Computed values

HSE06-D3(BJ)//r²SCAN+rVV10 with a CCSD(T) cluster correction gives the etch step (*Si)SiF3 + H2O(g) → *SiH + SiF3(OH)(g) (H2O breaking the last Si-Si back bond; once the site has reacted with 2 HF) on H-covered Si(110) with one adatom bound to each topmost Si (1.25 nm² cell) (remark: r2SCAN+rVV10 missed its lab check on barriers; may include the relief of strain in an etched pit) a ΔE‡_rev (adsorbed products → TS) of 3.71 eV.

r²SCAN+rVV10 predicts that the reaction O-Hf(NEt2)3* + H2O + H2O → O-Hf(NEt2)2(OH)* + HNEt2 + H2O (co-reactant's ligand exchange; following O-H* + Hf(NEt2)4 → O-Hf(NEt2)3* + HNEt2; the grafted Hf is bonded to one O and one OH of the surface) on α-cristobalite SiO2(101) with 4.9 single Si-OH groups per nm² (1.63 nm² cell) (remark: this method missed its lab check on barriers; a barrierless path may exist; a higher saddle may lie on the way; a lower path may exist; other bonds change too) has a ΔE‡_rev (adsorbed products) of 1.32 eV and an effective energy barrier including the desorption step (largest climb from any state to any later state) of 0.69 eV.